Calculated properties

Formula & System & Theory & Remark & ¹⁷O NMR quadrupolar coupling parameter C_Q [MHz] & EFG asymmetry parameter η \\
\hline
amorphous InGaZnO$_{4}$ generated with a cooling rate of 3 K/ps & O atom (bonded to 3 In and 1 Zn at 2.07 to 2.25 Å), defect-free, melt-quenched sample 3 & r2SCAN & such values missed their lab check; a learned potential made the glass & -1.74 & 0.41 \\